Calculated properties

| crystal | space group | case | theory | remark | surface energy σ [J/m^2] | experiment |
|---|---|---|---|---|---|---|
| hcp Zn | P63/mmc | (0001) surface, 21.6 Å film | DFT-PBEsol | doubtful | 0.5 | surface energy = 0.4 J/m² (single crystal, (0001) face, 298 K, approximate value, cleavage) |
| monoclinic Al4Ti | C2/m | (100) slab, film 7.2 angstroms in thickness | DFT (LDA) | doubtful: it includes the strain energy of another functional's geometry | 1.6 | - |
| zeta-C3Nb4 | - | (11-20) slab, film 6.2 angstroms in thickness | DFT (r2SCAN) | - | 3.3 | - |
| tetragonal Si2W | I4/mmm | (110) slab, film 11.3 angstroms in thickness | r2SCAN+SOC | doubtful: it includes the strain energy of another functional's geometry | 2.4 | - |